cubic TiRu (space group Pm-3m, #221), Ag in solid solution, Δμi ≤ 0 and vacancy E_f ≥ 0 as the only bounds on the rich limits, no limits from other compounds / RPBE on r2SCAN geometries (remark: the same calculation in r2SCAN missed its lab check; this route is in doubt) / equilibrium activation energy for diffusion by the Ru vacancy mechanism, relative to its most stable site (Ru-rich limit): 7.46 eV / activation energy for Ru-vacancy-mediated diffusion at equilibrium under Ti-rich conditions, referenced to the most stable site: 4.61 eV
InGaZnO4 (amorphous, quench rate = 3 K/ps), In atom (neighbours O at 2.05, 2.11, 2.16, 2.16 and 2.36 Å; nearest metal Ga at 3.03 Å), melt-quench model no. 6, without defects / HSE06 ΔSCF on r2SCAN geometries (remark: not checked against measurements; a learned potential made the glass) / indium 3d core-level binding energy minus its mean value in the film without defects: 0.35 eV
Au-segregated Mo(001)/TiN(001) coincidence interface, 1 solute per 0.79 nm², 8:9 surface unit cell match, twist angle 45°, TiN strain -0.7% and -0.7% / r2SCAN (remark: this method missed its lab check; an idealized interface, with no sites tried inside the TiN) / change in Griffith work of interfacial separation per solute atom (Rice-Wang, negative if embrittling), solute on the molybdenum fracture surface: 0.31 eV / change in the Griffith work of interfacial separation due to the solute (solute on the Mo fracture surface): 0.06 J m-2
SiH2I2* → SiH2I* + I* on the Ni-terminated (100) surface of δ-Ni2Si (b < a < c setting) with 2.9 PF3/nm² preadsorbed, periodic surface cell of 1.05 square nanometres / harmonic transition-state theory on rev-vdW-DF2 (remark: this method missed its lab check on clean surfaces' barriers; the layer rearranges into a higher form than its reference, and a lower one may exist) / base-10 logarithm of the per-site reverse rate constant in s⁻¹ at 300 °C and unit coverages: 2.6 / log10(sr) at 300 °C, with sr the reactive sticking coefficient without blocking by the layer: 0.0
anti-aligned MgCl2-on-HfS2 bilayer in the AbC AcB registry, stacking listed bottom to top, anions in uppercase, layers strained to a common in-plane lattice constant / HSE06 on r2SCAN+rVV10 geometries (remark: not checked against measurements) / zone-center VBM energy with the top-side vacuum level set to zero: -6.956 eV / wavefunction weight on layer 1 from the bottom at the valence band edge Ev: 100 % / wavefunction weight on layer 2 from the bottom at the valence band edge Ev: 0.00 % / CBM energy at the M point referenced to the top-surface vacuum level: -4.882 eV / projected weight of the lowest-energy conduction band state on layer 1 from the bottom: 100 % / projected weight of the lowest-energy conduction band state on layer 2 from the bottom: 0.00 %
near-interface Ge dangling bond (Ge_3 back-bonds) with added OH, GeO2 on Ge(001), Ge side of interface 2, d = 1.4 Å / HSE06 (remark: one site in one model; shallow levels aren't counted; a lower structure may be missing; the passivant also bonds to other atoms; its depth differs with its charge) / equilibrium charge state for any Fermi level position in the Ge gap: 0.00 e
thermal ALD of Mo on Mo(110) from Mo(CO)6, then CH3CH2I, then H2, doses: 10 Pa for 2 s then 100 Pa for 10 s then 100 Pa for 10 s, with 5 s purges / a mean-field microkinetic model on RPBE//rev-vdW-DF2 (worse than guessing on published processes) (remark: this model missed its lab check; the model has no sink for the precursor's carbon, so any that stays limits growth; saturation is unsure, as dense layers rebuild the surface; unlimited, CVD-like growth from an endless supply of gas, with solid Mo2C favoured) / net GPC (Mo, 400 °C): 13 atoms/nm²
single Cd atom on free-standing monolayer 1H-WSe2 with a V_WSe3 vacancy complex (one W and three neighbouring Se, cut from the upper face), landing site when arriving from above / r2SCAN+rVV10 (remark: this method missed its lab check) / z coordinate relative to the sheet's mid-plane: 0.88 Å
amorphous Ga-Zn-O with Ga:Zn = 1:1, H atom (of a hydroxyl; nearest O at 0.970 and 2.04 Å; its O has Zn at 1.96 Å (which has 5 O), Zn at 2.08 Å (4 O)) at interstitial H (charge -1; as a hydroxyl; nearest metals Ga at 2.5 Å, Zn at 2.6 Å, Zn at 2.8 Å, Zn at 2.8 Å and Ga at 3.1 Å) / r2SCAN (remark: such values missed their lab check, which had only other elements; a learned potential made the glass; metals trap two of the electrons; includes a lasting rearrangement of the glass) / ²H quadrupole coupling C_Q (eQV_zz/h): 0.278 MHz / quadrupole asymmetry parameter η: 0.08
bilayer of MoSiGeN4 (N-Si-N-Mo-N-Ge-N from the bottom) in AbBcBbA CaAbAaC stacking, stacking sequence read from the bottom up, capital letters denote anions / r2SCAN+rVV10 (remark: not checked against measurements) / E_rel vs. AbBcBbA BcCaCcB stacking: -4.76 meV per unit cell / potential step ΔV (upper minus lower vacuum): -1195.2 mV / interlayer charge transfer (electrons moved from the lower to the upper layer): 2.76 ×10¹² cm⁻²
the aqueous oxidation of the Ge-Si bond of GeH(OH)2-SiH3 (a cluster model of SiGe) by H2O2, 3 further explicit waters, etchant at 1 mol/L, an alternative to the lowest path found, multistep oxidation / r2SCAN-D4/SMD//B3LYP-D4 (remark: this method missed its lab check; ωB97M-V's barriers for Ge and SiGe are far above those from measured etch rates) / ΔG‡ at 25 °C (maximum rise in G from the reactants or any prior minimum): 65.3 kJ/mol
hydroxylated rutile SnO2(110) with 4.7 terminal OH and 4.7 μ-OH per nm², reaction O-H* + SnCl2 → O-SnCl* + HCl (first ligand exchange), 1.29 nm² simulation cell / r2SCAN+rVV10 (remark: sensitive to the slab's thickness) / d_Sn-O (new bond, final state): 2.01 Å
a-InGaZnO (In:Ga:Zn = 3:1:2), O atom (bonded to 4 In; 2.70 Å from the defect) at interstitial H (charge +1; as a hydroxyl; nearest metals Ga at 2.3 Å, In at 2.7 Å, In at 2.7 Å, In at 2.9 Å and In at 2.9 Å) / LAK on r2SCAN geometries (remark: such values missed their lab check; a learned potential made the glass; includes a lasting rearrangement of the glass) / ¹⁷O QCC (C_Q): 4.21 MHz
bare α-Al2O3(0001), etch step CF4(g) → CF2 (on 1 O) + 2 F (each on 1 Al), with the surface's O-Al formed, and O-Al parted (CF4 breaking its C-F bond), 1.37 nm² cell / rev-vdW-DF2//r2SCAN+rVV10 (remark: not checked against measurements) / initial-state adsorption energy E_ads (negative values indicate binding): -0.31 eV / energy change from the separated reactants to the product: -2.43 eV
HF2⁻ attack on a Ti(OH)3-OTi(OH)3 cluster representing TiO2 with Ti–O bond rupture in aqueous medium, explicit solvation by 2 further H2O, 1 mol dm⁻³ etchant, mechanism in which the metal first coordinates the new ligand / LC-ωPBE-D3(BJ)/SMD//B3LYP-D4 (remark: this method missed its lab check; includes the metal's uptake of water; the metal may hold too few waters; forms with a further bridge, which can be much lower, were left out) / Gibbs free energy of association of the separated reactants into the reactant complex at 25 °C: 6.2 kJ/mol / free energy of TS1 (Ti–F formation with H transfer) relative to the isolated reactants at 25 °C: 19.0 kJ/mol / ΔG(INT1) at 25 °C relative to separated reactants (scissile bond intact, incoming non-water ligand coordinated to the metal): -25.0 kJ/mol / free energy of the second transition state (formation of the Ti–F bond) relative to the isolated reactants at 25 °C: 0.0 kJ/mol / second-intermediate free energy referenced to the free reactants (bond not yet broken, entering group other than water bonded to the metal, 25 °C): -41.2 kJ/mol / ΔG‡ for Ti-O bond cleavage via TS3 measured from the separated reactants at 25 °C: 1.8 kJ/mol
Zn2SnO4 (P4122) with 6.25% of the Zn sites occupied by Al (1.5×10²¹ cm⁻³), r2SCAN cell dimensions of the dopant-free crystal, periodic neutral dopants on 6-coordinate sites with O ligands, local point group 2, spin-orbit effects excluded / HSE06 on r2SCAN geometries (remark: not checked against measurements) / EF − E_CBM of the pure host at equal electron concentration with a homogeneous compensating background charge: 1.439 eV